Calculated properties

HSE06 gives a La-for-Zr substitution neighboring the H interstitial (La_Zr–H_i) in monoclinic zirconia in P21/c, No. 14 (q = +1, S = 1/2, approximately C1 symmetry) (remark: a lower, rearranged state exists) a spin population summed over all H atoms of 0.00 electrons, a spin population summed over all La atoms of 0.02 electrons, a spin population summed over all O atoms of 1.01 electrons and a spin population summed over all Zr atoms of -0.03 electrons.
optB86b-vdW on r2SCAN geometries gives a Si-for-Al substitution (SiAl) in Ru2Al3 in I4/mmm, No. 139 (most favorable crystallographically distinct site, rich conditions limited only by the pure elements or spontaneous vacancies, no other intermetallics or compounds included) (remark: not checked against measurements) a heat of solution of bulk silicon at the Ru-rich limit of -1.32 eV and a heat of solution of bulk silicon at the Al-rich limit of -0.20 eV.